Computed values

At the HISS level, NaSr2Pb2B3N6 (space group Fmmm, No. 69) (remark: doubtful: the cell and its end members may not have kept one structure) shows an energy relative to the composition-weighted average of NaSr4B3N6 and NaPb4B3N6 in their Im-3m forms of -8.034 meV atom⁻¹.

According to PET-OMAD-S (machine-learned potential), NaSr3PbB3N6 (space group R-3m, No. 166) (remark: doubtful: the cell and its end members may not have kept one structure) has an energy relative to the composition-weighted average of NaSr4B3N6 and NaPb4B3N6 in their Im-3m forms of -11.98 meV atom⁻¹.